Simulation summary

## chalcopyrite magnesium silicon arsenide, substitutional Re impurity at the Mg site, 1 in 16
SCAN+rVV10 results
remark: doubtful: it includes the strain energy of another functional's geometry
substitution energy: 4.51 eV

## hexagonal FePt3 [P63/mmc]
DFT (r2SCAN) results
magnetic moment: 1.24 μB per atom
experimental value: FePt3 (disordered fcc, Fm-3m): saturation moment per atom = 1 μB (disordered by cold working, low temperature)

## cubic AgGaInLa(110) surface [F-43m], 10.0 Å film
r2SCAN+rVV10 results
surface energy: 0.91 J/m²

## orthorhombic CaCuS2ScTe [Cmcm], substitutional Br impurity at the Te site, 1 in 6
DFT (r2SCAN) results
lattice constant a: 3.810 Å
lattice constant b: 13.53 Å
lattice constant c: 10.51 Å
mean distance from the doped site to its 2 nearest neighbours: 2.700 Å
change in volume per atom: -0.228 %

## AlB2-type yttrium diboride, substitutional Pd impurity at the Y site, 1 in 18
DFT (r2SCAN) results
remark: doubtful: it includes the strain energy of another functional's geometry
substitution energy: 2.20 eV

## hexagonal Bi2GaHf6 [P-62m]
DFT (r2SCAN) results
bulk modulus: 115 GPa

## orthorhombic Ag3Cu7(110) surface [Pmmm], 8.1 Å film
hybrid DFT (HSE06) results
remark: doubtful: the cells may differ in a second way, such as a distortion that only some of them made, so their differences needn't come from the stated change
work function: 4.45 eV

## cubic Ag2LaY [Fm-3m], substitutional Pt impurity at the Ag site, 1 in 16
r2SCAN+D3(BJ)-ATM results
substitution energy: -2.03 eV

## orthorhombic Bi2CaSn2(001) surface [Cmcm], 4.6 Å film
SG4 results
density of states within about 0.2 eV of the Fermi level: 0.446 states/eV per atom

## tetragonal NbSiY(001) surface [P4/nmm], 15.4 Å film
SCAN+rVV10 results
work function: 2.57 eV

## HfNb2Mo3 [P4/mmm], Ti substituting for Nb, 1 in 8
PET-OMat-S (machine-learned potential) results
substitution energy: 0.14 eV

## tetragonal Nb2Sn(001) surface [I4/mmm], 13.6 Å film
hybrid DFT (HSE06) results
computed band gap: 0.00 eV

## Lu5SbTeO12 [P1]
HSE06+D3 results
computed band gap: 3.36 eV

## monoclinic AuCuGe4P4 [P2/c]
DFT (PBEsol) results
density of states within about 0.4 eV of the Fermi level: 0.303 states/eV per atom

## rhombohedral C2Ta2V(11-20) surface [R-3m], 9.2 Å film
HISS+SOC results
density of states within about 0.2 eV of the Fermi level: 0.384 states/eV per atom

## tetragonal Li3O4U(100) surface [I4/mmm], 4.4 Å film
DFT (PBEsol) results
magnetic moment: 0.12 μB per atom